DFT results

[r2SCAN shifted to the HSE06 gap] cesium iodate (space group #160): n(0) = 1.85, ε_∞ = 3.42, RI at 589 nm = 1.89, double refraction at long wavelengths = 0.165, birefringence Δn at 589 nm = 0.187, ν_d = 27
[r2SCAN+rVV10] CrC3N3H6S6 (space group #148): V/N = 14.8 Å³/atom
[r2SCAN] CuZnS2 (space group #160): average QTAIM atomic volume of Cu = 13.1 Å3, average QTAIM atomic volume of Zn = 12.7 Å3, average QTAIM atomic volume of S = 23.9 Å3
[r2SCAN] Ca4ZnGa2 (space group #166): imaginary part of the interband dielectric function at 0.5 eV = 58, imaginary part of the interband dielectric function at 0.75 eV = 40, imaginary part of the interband dielectric function at 1 eV = 29, imaginary part of the interband dielectric function at 1.25 eV = 21, imaginary part of the interband dielectric function at 1.5 eV = 19, imaginary part of the interband dielectric function at 2 eV = 10
[HSE06] TiNb3(PO4)6 (space group #1): largest absolute integrated magnetization in any Ti atomic sphere = 0.71 Bohr magnetons
[r2SCAN+SOC] lead hexachloroplatinate (space group #166): spin splitting ΔE_VB = 0.00 meV, valence-band spin-splitting coefficient α = 0.00 eV Å, magnitude of the conduction-band spin splitting = 0.00 meV, spin-splitting parameter α of the conduction band = 0.00 eV Å
[r2SCAN] Ti4RhIr (space group #12), 193Ir nuclear gamma resonance (NGR) spectrum: chemical isomer shift of Ir relative to iridium metal = 1.55 mm/s
[r2SCAN+rVV10] BaSr2As (space group R3m): V/N = 48.7 Å³/atom
[r2SCAN] Sr3MgAu3 (space group #12): V/N = 28.5 Å³/atom
[r2SCAN+rVV10 shifted to the HSE06 gap] C6H4Br2 (space group #14): photon energy hν at the 1 per micron onset of direct absorption = 4.93 eV, calculated blueshift of the absorption onset from the bandgap = 0.17 eV, photon energy hν at the 10 per micron onset of direct absorption = 4.99 eV, direct absorption coefficient at 589 nm = 0.00 per μm, theoretical maximum power conversion efficiency of a 0.5 μm thick solar cell from direct absorption = 0.0 %
[r2SCAN] Y2CoGa (space group #38): 4p orbital population per Ga atom (occupied states) = 2.5, centre of gravity of the occupied Ga 4p states with respect to the Fermi energy = -1.95 eV
[r2SCAN] Hf5VSi4 (space group #83): Fermi-level DOS including spin-orbit effects = 0.39 per eV per atom, atomisation energy per atom including spin-orbit effects = 6.14 eV atom⁻¹
[r2SCAN] Ni5InAl4 (space group P4/mmm): V_zz at the In nucleus = -3.69 ×10²¹ V/m², In-site field-gradient asymmetry parameter = 0.00, magnitude of the In quadrupole coupling constant = 68.9 MHz, highest-frequency In NQR line = 11.5 MHz
[r2SCAN] Fe3Rh2Ir6 (space group #2): average Fe Bader charge = 0.77 e, average Rh Bader charge = -0.12 e, average Ir Bader charge = -0.35 e
[r2SCAN+rVV10 shifted to the HSE06 gap] C33H34BLiN2O6 (space group #1): photon energy hν at the 1 per micron onset of direct absorption = 4.58 eV, calculated blueshift of the absorption onset from the bandgap = 0.00 eV, photon energy hν at the 10 per micron onset of direct absorption = 5.09 eV, direct absorption coefficient at 589 nm = 0.00 per μm, theoretical maximum power conversion efficiency of a 0.5 μm thick solar cell from direct absorption = 0.0 %
[r2SCAN] Mg8ZnIn2 (space group Immm): formation energy per atom = -0.07 eV atom⁻¹
[r2SCAN] Li2MgNpSe4 (space group #10): V/N = 22.2 Å³/atom
[r2SCAN] Ag4InF8 (space group #166): NN In–F separation = 2.11 Å, NN Ag–F separation = 2.18 Å
[r2SCAN+rVV10] Rb3TlBr4 (space group I4/mmm): hole effective mass in the ab plane = 0.48 m_e, hole mass parallel to the c-axis = 16 m_e
[r2SCAN] Hg3(AsO4)Br (space group #198): formation energy per atom = -0.82 eV atom⁻¹
[r2SCAN] TiPtIn2 (space group #63): 3d orbital population per Ti atom (occupied states) = 2.8, centre of gravity of the occupied Ti 3d states with respect to the Fermi energy = -1.82 eV, 5d orbital population per Pt atom (occupied states) = 9.0, centre of gravity of the occupied Pt 5d states with respect to the Fermi energy = -4.00 eV, 5s orbital population per In atom (occupied states) = 1.1, centre of gravity of the occupied In 5s states with respect to the Fermi energy = -6.30 eV
[r2SCAN] HfNi3Zn9 (space group #12): V_zz at the Hf nucleus = 10.3 ×10²¹ V/m², Hf-site field-gradient asymmetry parameter = 0.79, magnitude of the Hf quadrupole coupling constant = 840 MHz, highest-frequency Hf NQR line = 168 MHz
[r2SCAN] Rh2Zn (space group Cm): volume-normalised absorption cross-section of a small spherical particle in water over 400–700 nm = 12 μm²/μm³, volume-normalised absorption cross-section of a small spherical particle in water over 700–1350 nm = 2.8 μm²/μm³
[r2SCAN] Sc4Pt5In (space group P4/mmm): calculated E_gap = 0.00 eV